First-principles data

Crystal, Symmetry, System, Theory, Remark, Theoretical bandgap energy [eV], measured
TiTaNb2N4, P2/m, at 2.5 GPa, LAK, -, 0.00, -
alpha-NaH₂N, -, +4.5% strain applied along the [001] axis, HSE06@PBE, -, 3.29, -
Cs2Ni3P2I2, Fmm2, -, PBEsol, -, 1.24, -
LaFeS₃, Pm3̄m, -, HSE03, -, 0.00, -
MgCdSnGeO₆, R3, +3% biaxial strain parallel to (0001), optB88-vdW, -, 1.41, -
alpha-B₆O, -, -0.8% strain applied along the [11̄00] axis, HSE06@PBE, -, 2.84, -
Be₃Cd₄SeTe₆, Cm, -, PBEsol, -, 1.22, -
Sc₄InBP₆, P3m1, -, HSE06, -, 0.27, -
arsenopyrite FeAsS, -, "-2.25% biaxial strain parallel to (001), zero out-of-plane strain", HSE06, "doubtful: the k-points may have missed a band edge, or a crossing of bands", 1.58, unstrained FeAsS (P21/c): band gap 0.78 eV
TaNbO₅, C2/m, "[010] axis strained by -3.6%, remaining dimensions unchanged", HSE06@PBE, -, 4.16, -
Cu₂AuIn₂, P3m1, -1% biaxial strain parallel to (101̄0), PBEsol, -, 0.00, -
ordered Ba₀.₅Ca₀.₅F₂, P4/mmm, -, LDA, -, 6.06, -